Simulation summary

single Ir adatom at an Ge-substituted B-type step of Ir(111), with every second edge atom replaced by Ge by transition-state theory on r²SCAN+rVV10 (remark: this method missed its lab check on barriers; the adatom is metastable, as it's lower once it enters or rearranges the surface; the program warned about an electronic state; the added element's arrangement is assumed; the prefactor is assumed, and may be tenfold off) => push-out rate per path for descending the step at 25 °C 2.9e+10 s⁻¹, push-out rate per path for descending the step at 100 °C 7.1e+10 s⁻¹
single Cu adatom at an Co-substituted B-type step of Cu(111), with every second edge atom replaced by Co by transition-state theory on r²SCAN+rVV10 with PBEsol's prefactor (remark: this method missed its lab check on barriers; the added element's arrangement is assumed; the prefactor is assumed, and may be tenfold off) => push-out rate per path for descending the step at 25 °C 9.2e+10 s⁻¹